DFT results

Q: What does r2SCAN meta-GGA give for Ba2Sr2Au3 (I213)?
A: The ωp is 2.15 eV, the square root of the mean-square Fermi velocity is 3.05 ×10⁵ m/s and the bulk resistivity × electron mean free path is 35.5 ×10⁻¹⁶ Ω m².

Q: What does r2SCAN meta-GGA give for Cm6OsO12 (R-3, #148)?
A: The formation energy E_f calculated with spin–orbit coupling (SOC) is -3.058 eV/atom and the N(EF) including spin-orbit coupling is 0.51 per eV per atom.